K3BaTcSb3F24 (Pmm2), (110) surface by r2SCAN → γ_surf 0.54 J/m^2
CrSn6Ge6Te13 (R3), (21-31) surface by r2SCAN → γ_surf 0.23 J/m^2
Zr6RuO (P-1), (1-10) surface by r2SCAN → γ_surf 1.85 J/m^2
Sr2Cu2Ga (Immm), (110) surface by r2SCAN → γ_surf 0.60 J/m^2
Sr2Ca2GeTe2 (Fdd2), (113) surface by r²SCAN+rVV10 (remark: may be polar) → γ_surf 0.73 J/m^2
Lu2O2(CO3) (Cmcm), (100) surface by r2SCAN → γ_surf 0.79 J/m^2
Cs6Pb5InBr18 (P-1), (100) surface by r²SCAN+rVV10 (remark: perhaps lowered by a distortion) → γ_surf 0.26 J/m^2
Sr3BSbN2 (Pm-3m), (211) surface by r²SCAN+rVV10 → γ_surf 1.45 J/m^2
Pt2BP7F24 (Pm), (10-1) surface by r²SCAN+rVV10 → γ_surf 0.09 J/m^2
NaFePt2 (Pnma), (010) surface by r2SCAN → γ_surf 1.06 J/m^2
CaH3IO6 (R3), (11-20) surface by r²SCAN+rVV10 (remark: may be polar) → γ_surf 0.80 J/m^2
Na2CdTiSe4 (Pc), (010) surface by r²SCAN+rVV10 → γ_surf 0.29 J/m^2
Mg6Pd5HfBr36 (P321), (01-12) surface by r2SCAN (remark: perhaps lowered by a distortion) → γ_surf 0.17 J/m^2
Fe3Te4 (R-3), (11-23) surface by r2SCAN (remark: perhaps lowered by a distortion) → γ_surf 0.14 J/m^2
Ag2HfO3 (P31m), (11-20) surface by r2SCAN (remark: may be polar) → γ_surf 1.10 J/m^2
Hf2TaO2N (Amm2), (011) surface by r2SCAN → γ_surf 2.38 J/m^2
Bi3GeVMoO12 (P2), (10-1) surface by r2SCAN → γ_surf 0.82 J/m^2
La4Si4O13 (P-1), (001) surface by r2SCAN → γ_surf 0.78 J/m^2
CdBe2Se3 (Fdd2), (132) surface by r2SCAN → γ_surf 0.42 J/m^2
Fe2Co9Ru (P-3m1), (20-21) surface by r2SCAN → γ_surf 2.47 J/m^2
SrIrIn4 (Pmma), (001) surface by r2SCAN → γ_surf 0.82 J/m^2
BeCoAlO4 (Pnma), (011) surface, no spin by r2SCAN (remark: may be polar) → γ_surf 2.25 J/m^2
Ni7Pt (Fm-3m), (100) surface by r2SCAN → γ_surf 2.43 J/m^2
TlGaF4 (I4/mcm), (001) surface by r2SCAN → γ_surf 0.18 J/m^2
CdIn2SiP4 (I-42m), (102) surface by r²SCAN+rVV10 → γ_surf 0.90 J/m^2
Cs4Li4Cu2Ga2Se5S3 (C2), (210) surface by r2SCAN (remark: may be polar) → γ_surf 0.33 J/m^2
YPt2Cu7Au3 (Imm2), (031) surface by r2SCAN → γ_surf 1.39 J/m^2
ordered Hf0.5Ti0.5Pd (I4/mmm), (101) surface by r2SCAN → γ_surf 1.80 J/m^2
K4Li3Tl2Ga3F18 (R-3m), (01-12) surface by r2SCAN → γ_surf 0.47 J/m^2
Zr2Si (I4/mcm), (001) surface by r2SCAN → γ_surf 2.12 J/m^2
Li4Zn3S5 (I-4m2), (103) surface by r2SCAN → γ_surf 0.50 J/m^2
β-CsBiS2, (10-2) surface by r2SCAN → γ_surf 0.22 J/m^2